Simulation summary

Cr2SnSe5 (space group Fddd) was studied in r²SCAN+rVV10, where its total magnetic moment per atom equals 0.00 μ_B/atom.

Within r²SCAN+rVV10, IrSF (space group P41, No. 76) is found to have a total magnetic moment per atom of 0.00 μ_B/atom.